DFT results

## chromium(IV) oxide [I4/m]
DFT-r2SCAN results
theoretical band gap: 0.00 eV

## Lu2O3 [Pnma]
DFT-HSE06 results
theoretical band gap: 4.37 eV
experiment: Lu2O3 (cubic, Ia-3): band gap = 5.8 eV

## phosphorus(III) iodide [P63]
HSE06+D3 results
theoretical band gap: 2.70 eV

## Zr5AgSb3 [P63/mcm]
DFT-HSE06 results
theoretical band gap: 0.00 eV

## NaZnAs [P-6m2]
r2SCAN+rVV10 results
theoretical band gap: 0.64 eV

## BP3N6 [P21]
DFT-HSE06 results
theoretical band gap: 4.42 eV

## ZnPdO3 [R-3]
DFT-r2SCAN results
theoretical band gap: 1.52 eV

## Li5MnN4 [P-42m]
DFT-HSE06 results
theoretical band gap: 1.15 eV

## Ag2SnTe3 [Imm2]
DFT-HSE06 results
theoretical band gap: 0.07 eV
experiment: Ag2SnTe3 (phase not stated): band gap = 0.08 eV (electrical)

## H2SO4 [C2/c]
DFT-r2SCAN results
theoretical band gap: 7.02 eV

## PbTiO3 [Fd-3m]
r2SCAN+U results
theoretical band gap: 0.00 eV

## LiTiVO4 [Cmc21]
r2SCAN+U results
theoretical band gap: 1.21 eV

## KAg4F3 [P-3m1]
DFT-r2SCAN results
theoretical band gap: 0.00 eV

## La2NCl2F [Ibam]
r2SCANh results
theoretical band gap: 3.72 eV

## AgNbI6 [C2221]
r2SCAN+rVV10 results
theoretical band gap: 0.58 eV

## LiLa(CN2)2 [P21/m]
DFT-HSE06 results
theoretical band gap: 4.27 eV